DFT results

According to r2SCAN on r2SCAN+rVV10 geometries, an unsupported 6-cation-layer Hf₀.₅Zr₀.₅O₂ (111) slab cleaved from the monoclinic P21/c phase (Hf and Zr in alternate planes, bare, 2 Y on Hf sites and 1 O vacancy per 49 Å² cell, dopants in the second cation layer) (remark: not checked against measurements) has a dissolution energy of bixbyite Y₂O₃ with displaced host cations forming monoclinic HfO₂ of 0.092 eV per Y and a change in vacuum-level offset upon doping (face nearer the dopants minus far face) of -0.80 eV.